Calculated properties

Y$_{6}$WO$_{12}$(11-20) covered by Ta$_{4}$AlC$_{3}$(0001) was studied in r2SCAN+rVV10, where its shortest film–substrate distance equals 2.00 angstrom and its potential step due to the interface dipole equals 2.96 eV.